Calculated properties

Compound  Space group  Case  Theory  Remark  Result
wurtzite AlN  P63mc  S on N's site next to Si on Al's site, charge +1, spin 1/2, about Cs symmetry, nucleus: N with 1 Si at 1.77 Å and 3 Al at 1.91 to 1.94 Å, 1.77 Å from the atom with the most spin, mean of 2 alike  PBEsol on HSE06 geometries  -  isotropic ¹⁴N hyperfine coupling a 34.8 MHz; axial ¹⁴N hyperfine coupling b (A∥ = a + 2b) 2.91 MHz; quadrupole coupling eQVzz/h of ¹⁴N 0.94 MHz; net spin on the atom (in its Voronoi cell) 0.072 electrons
wurtzite GaN  P63mc  As on N's site next to Mn on Ga's site, charge +2, spin 1, about C3v symmetry, nucleus: N with 1 Mn at 1.81 Å and 3 Ga at 2.01 to 2.03 Å, 1.81 Å from the atom with the most spin, mean of 3 alike  r2SCAN on HSE06 geometries  in a test radical the isotropic part was over 25% off the all-electron value  isotropic ¹⁴N hyperfine coupling a -2.33 MHz; axial ¹⁴N hyperfine coupling b (A∥ = a + 2b) -1.74 MHz